Computed values

When Sr₂PbTiO₆ (Fm3̄m, #225) is calculated with SevenNet-l3i5 (machine-learned potential), the longitudinal sound speed in the polycrystalline material is 6.027 km s⁻¹, the transverse acoustic velocity vT in polycrystalline form is 3.188 km s⁻¹ and the elastic Debye temperature θD is 440.8 K. We ran PBEsol on Cd₂Zn₃S₄Se (R3m, #160) (ε_biax = -3.6% in the (0001) plane) and found that its out-of-plane strain normal to (0001) is 2.553 %.